DFT results

r²SCANh predicts that LiCdFeF6 in P-31c has a largest atomic moment of 4.09 μB, a magnetisation of 0.00 T and a lead of parallel spins over the best other order of -1 meV per magnetic atom.
r²SCAN predicts that MnFe3Al4 in I4/mmm has a largest atomic moment of 3.19 μB, a magnetisation of 0.65 T, a size of the spin polarisation at Fermi level of 30 % and a lead of parallel spins over the best other order of -90 meV per magnetic atom.